Calculated properties

Within HSE06 hybrid DFT, a niobium interstitial (Nb(i)) in diamond cubic elemental silicon (charge 0, spin 1/2, about C3v symmetry, nucleus: Si with 4 Si at 2.31 to 2.35 Å, 4.84 Å from the atom with the most spin) (remark: sensitive to the k-mesh) is found to have a Voronoi atomic spin population ρ of 0.030 electrons, a s-orbital spin population in the atom's PAW sphere of 0.006 electrons and a Np↑ − Np↓ in the atom's PAW sphere of 0.014 electrons.
An oxygen–phosphorus defect pair (O(C)–P(Si)) in 4H-carborundum in P63mc, No. 186 (4H polytype, charge +2, spin 1/2, on the hexagonal site of C and the quasi-cubic site of Si, about Cs symmetry, nucleus: Si with 4 C at 1.86 to 1.91 Å, 2.9 Å from the atom with the most spin, mean of 2 alike) was studied in PBEsol on HSE06 geometries, where its Voronoi atomic spin population ρ equals 0.029 electrons.
A hafnium interstitial (Hf(i)) in monoclinic hafnium dioxide (charge -1, spin 1/2, about C1 symmetry, nucleus: Hf with 7 O at 2.08 to 2.32 Å and 1 Hf at 2.61 Å, 2.61 Å from the atom with the most spin) was studied in DD-PBE0 on HSE06 geometries, where its Voronoi atomic spin population ρ equals 0.129 electrons.